Cl on O's site in amorphous In-Zn oxide (In:Zn = 2:1) was studied in hybrid DFT (HSE06) (remark: a learned potential made the glass; not checked against measurements; the sites that gave a value needn't be typical; some of the neutral vacancies are shallow in r2SCAN, and may ionise in a larger cell), where its standard deviation over sites of the Fermi level, counted upwards from the conduction band minimum, at which the ion takes two electrons and parts into a neutral O vacancy and a distant ion (charge +1) equals 0.16 eV.